Simulation summary

1. CdScSbTe (#160): MN15-L calculated energy band gap 1.75 eV